Within r2SCAN, LaNiCuSi in P$\bar{6}$m2 (constrained to the SrNiCuSi lattice) is found to have an electronic density of states near the Fermi level (within about 0.2 eV) of 0.724 states/eV per atom.

Within PBEsol, Mg$_4$IrPtSi$_2$ in P$\bar{6}$m2 is found to have an electronic density of states near the Fermi level (within about 0.2 eV) of 0.164 states/eV per atom, an arithmetic mean of the Voigt and Reuss shear moduli of 71.86 GPa, a polycrystalline Young's modulus (Hill) of 177.6 GPa, a C$_{11}$ of 256.2 GPa, a C$_{12}$ of 113.3 GPa and a C$_{13}$ of 39.69 GPa.